Computed values

r²SCAN predicts that Co1 Ge1 Pd1 (P4/nmm) has a magnetic moment per atom of 0.00 Bohr magnetons per atom.
r2SCAN+rVV10 gives Bi2 O6 Pt1 (P21/c) a magnetic moment per atom of 0.00 Bohr magnetons per atom.
r²SCAN predicts that As1 B6 (R-3m) has a magnetic moment per atom of 0.00 Bohr magnetons per atom.
r²SCAN gives Ta3Mn2GaN (Fd-3m) a magnetic moment per atom of 0.00 Bohr magnetons per atom.
r²SCAN gives Ga1 O4 Pt1 (I41md) a magnetic moment per atom of 0.17 Bohr magnetons per atom.
r2SCAN+U predicts that Co1 Ir1 O3 (P-421m) has a magnetic moment per atom of 0.00 Bohr magnetons per atom.
r2SCAN+rVV10 gives Al2BiSb (I-42d) a magnetic moment per atom of 0.00 Bohr magnetons per atom.
r²SCAN predicts that Co6 Ta1 Ti1 (Fm-3m) has a magnetic moment per atom of 0.58 Bohr magnetons per atom.